First-principles data

Task: estimate the BLYP result for Ti2Ir2Rh3Pt [Fmmm, orthorhombic] (remark: doubtful: it includes the strain energy of another functional's geometry).
Answer: enthalpy of mixing ΔH_mix from the P4/mmm end members TiIrPt2 and TiIrRh2 -13.90 meV per atom